Formula  Space group  Method  Electron effective mass along the b axis [m₀]  Effective mass of electrons at an angle of 7° to the crystallographic c axis [m₀]  Electron mass in a direction 7° away from the perpendicular to the b–c plane [m₀]
RbKHgCl$_{4}$  P2$_{1}$/m, No. 11  r2SCAN+rVV10  0.61  0.71  0.83